| Crystal | Symmetry | System | Theory | Remark | Result |
|---|---|---|---|---|---|
| V_O near the a-SiO2/β-Ga2O3(-201) interface | - | at a depth of 1.0 Å inside the β-Ga2O3, measured from interface 1 | TASK | one site in one model; shallow levels aren't counted | equilibrium charge state for E_F at E_V of β-Ga2O3 2 e |
| underdense amorphous InGaZnO4 of density 5.53 g/cm³ | - | Zn atom (neighbours O at 1.96, 1.97, 2.04 and 2.05 Å; nearest metal In at 3.13 Å; 5.34 Å from the defect) at an O vacancy holding one H (charge 0; as H on metal; the missing O was bonded to 2 In and 1 Ga; nearest metals In at 1.7 Å, In at 2.1 Å, Ga at 2.9 Å, Zn at 3.0 Å and Ga at 3.1 Å) | r²SCAN | not checked against measurements; a learned potential made the glass; it may ionize in a larger cell; the isotropic part lacks core polarization; this form is never the stable one in HSE06 | contact hyperfine coupling to the Zn-67 nucleus 17.4 MHz; principal ⁶⁷Zn hyperfine coupling constant of smallest magnitude 16.5 MHz; intermediate-magnitude principal component of the zinc-67 hyperfine interaction 16.8 MHz; largest-magnitude ⁶⁷Zn A-tensor principal component 18.9 MHz |
| S on O's site near the interface of amorphous HfO2 on monolayer WS2 | - | 3.0 Å into the amorphous HfO2 from interface 1, at a site bonded to 3 Hf | HISS | one site in one model; includes a wider rearrangement of the stack; not converged with the cell's size; the same calculation in HSE06 missed its lab check | U_eff (q = +3) -1.79 eV; U_eff (q = +2) 2.17 eV; U_eff (q = +1) -2.65 eV |
| alpha-Al2O3 | R-3c | N on O's site next to interstitial Cu, charge +3, spin 3/2, about C1 symmetry, nucleus: N with 1 Cu at 1.93 Å and 4 Al at 1.96 to 2.27 Å, part of the defect and with the most spin | PBEsol on HSE06 geometries | - | isotropic hyperfine parameter A_iso of ¹⁴N 7.98 MHz; axial part b of the ¹⁴N hyperfine interaction (A∥ = a_iso + 2b) -8.02 MHz; net spin within the atom's Voronoi cell 0.931 electrons |
| H-terminated Ge(100)-(2×1) (one H per dimer atom) | - | etch step (*Ge)2(*GeH)Ge(OH) + HF(g) → (*Ge)2GeF(OH) + *GeH2 (HF breaking the Ge-Ge dimer bond), computational cell spanning 1.28 nm² in the surface plane | RPBE//r2SCAN+rVV10 | r2SCAN+rVV10 missed its lab check on barriers | activation energy from the adsorbed state 1.42 eV; energy of the transition state with respect to the infinitely separated reactants 1.11 eV; reverse activation barrier 1.26 eV |
| surface reaction Ru(acac)2(CO)2* -> Ru(CH3C(O)CHC(CH2)O)(acac)(CO)2* + H* on the (10-15) surface of Ru precovered with 4.1 CH3 per nm² | - | 1.69 nm² cell, acac: acetylacetonate | RPBE//rev-vdW-DF2 | it binds differently on the clean surface | ΔΔE_TS (covered − clean, each vs. gas phase) 2.24 eV |
| hydroxylated α-cristobalite SiO2(101) (single silanols, 4.9 OH/nm²) | - | N atom (in a molecule with no bond to the surface; bonded to H, N and C; accepting an H bond from O, donating an H bond to O) of intact adsorbed MeNHNH2, at a coverage of 0.61/nm² | r2SCAN on r2SCAN+rVV10 geometries | - | initial-state Bader charge of N (no core hole) -0.80 e; QTAIM charge of N in the presence of the core hole, including the hole's charge -0.89 e; Bader electron gain ΔN of the adsorbate in response to core ionization (overestimates the transferred charge) 0.14 |
| ordered Hf0.5Zr0.5O2 | Pc | Al-Ta pair (AlZr–TaHf), ordered alloy, ground-state structure in each charge state | DD-r2SCAN | the supercell may bias an open shell's anisotropy; not checked against measurements | biaxial strain coefficient of the formation energy ((001) plane, tensile strain positive) in charge state -1, Fermi energy at the valence-band maximum 134 meV/%; linear coefficient of E_f(ε) for uniaxial stress in the [100] direction, ε > 0 in tension, charge state -1, ε_F at the VBM 46 meV/% |
| Ti(C6H6)2/NH3/H2 thermal ALD of TiN (dosed in that order) on N/Ti-terminated TiN(100) | - | doses: 10 Pa for 2 s then 100 Pa for 10 s then 100 Pa for 10 s, with 5 s purges | a mean-field microkinetic model on rev-vdW-DF2 (worse than guessing on published processes) | this model missed its lab check; the model lacks some of a nitride's states, so a lack of growth may be false; growth from the precursor alone may be false; the model has no sink for the precursor's carbon, so any that stays limits growth; no growth of TiN; that may be false, as this functional puts deposition too far uphill; the lack of growth may be false, as a ligand can't leave in the model | net areal density of N atoms added per cycle at 100 °C 0.00 atoms/nm²; net areal density of Ti atoms added per cycle at 100 °C 0.00 atoms/nm²; net areal density of N atoms added per cycle at 200 °C 0.00 atoms/nm²; net areal density of Ti atoms added per cycle at 200 °C 0.00 atoms/nm² |
| antipolar orthorhombic (Pbca) ZrO2 | - | clamped to the polar phase's (011) plane at +3% biaxial strain, in its own lowest orientation | HSE06 on r2SCAN+rVV10 geometries | not checked against measurements | calculated energy band gap 5.27 eV |
| a-In–Ga–Zn–O with cation ratio In:Ga:Zn = 5:1:6 | - | O atom (of a hydroxyl; neighbours In at 2.24 Å (which has 6 O), In at 2.28 Å (6 O), In at 2.34 Å (6 O); H at 0.996 Å; 1.0 Å from the defect) at interstitial H (charge +1; as a hydroxyl; nearest metals Zn at 2.4 Å, In at 2.5 Å, In at 2.6 Å, In at 2.7 Å and In at 3.0 Å), convolved with a 1 eV broadening function, energies calibrated on the observed peak of ZnO | r2SCAN with a full core hole | not checked against measurements; a learned potential made the glass; the structure isn't a minimum in HSE06 | O K-edge XAS peak cross-section (1st of 2 peaks) 0.95 Mb; O K-edge XANES peak height (absolute cross section, 2nd of 2 peaks) 1.29 Mb |
| a-In–Ga–Zn–O with cation ratio In:Ga:Zn = 4:2:3 | - | In atom (bonded to 5 O; 4.00 Å from the defect) at an O vacancy (charge +2; the missing O was bonded to 2 In, 1 Ga and 1 Zn; nearest metals In at 2.1 Å, Zn at 2.3 Å, Ga at 2.5 Å, In at 2.7 Å and In at 3.4 Å) | r²SCAN | not checked against measurements; a learned potential made the glass; without the cell's charged background, about 0.2 eV higher per unit of positive charge; with the core hole its sign may differ | initial-state In 1s core-level binding energy shift relative to the In average in the defect-free film 0.10 eV; ΔE_B(In 1s, initial state) with respect to the same site in the defect-free cell -0.01 eV |